Simulation summary

formula  system  method  remark  trap level E$_t$ − E$_v$ (0/-) [eV]  trap depth E$_c$ − E$_t$ (0/-) [eV]  observed
rock-salt MgO  Li substitutional on Mg (Li$_\text{Mg}$)  DD-RSH-CAM  a lower state may be missing; the host's gap may be too wide; this method missed its lab check  1.86  6.66  MgO (Fm-3m): defect level above the valence band 0.69 eV (single crystal, for Li, acceptor, Li on Mg site, thermal activation energy, thermally stimulated depolarisation), defect level above the valence band 0.6 eV (for Li, acceptor on Mg site, hole release energy)